{"compound": "C diffusion along the Σ13 (431)[-111] symmetric tilt grain boundary in fcc Cu", "method": "GGA-PBEsol", "remark": "the same calculation in r2SCAN missed its lab check", "migration barrier of the interstitial C (along [-111]) [eV]": 0.88, "migration barrier of the interstitial C (along [2-57]) [eV]": 1.15}
{"compound": "C diffusion along the Σ3 (110) twist grain boundary in bcc Mo", "method": "RPBE", "remark": "the same calculation in r2SCAN missed its lab check", "migration barrier of the interstitial C (along [1-12]) [eV]": 1.79, "migration barrier of the interstitial C (along [1-1-1]) [eV]": 1.94}
{"compound": "grain boundary diffusion of C along the Σ7 (321)[-111] symmetric tilt boundary in fcc Au", "method": "r²SCAN", "remark": "this method missed its lab check", "migration barrier of the interstitial C (along [-111]) [eV]": 0.67, "migration barrier of the interstitial C (along [1-45]) [eV]": 0.68}
{"compound": "C diffusion along the coincidence interface of Rh(111) with bcc Ta(110)", "system": "matched at 6:5 surface cells, rotated by 19.5°, Ta strained by -0.4% and -2.4%", "method": "r²SCAN", "remark": "this method missed its lab check; an idealized interface; the defect probably lies lower away from the interface", "migration barrier of the interstitial C (along [-101]) [eV]": 0.90, "migration barrier of the interstitial C (along [1-21]) [eV]": 0.90}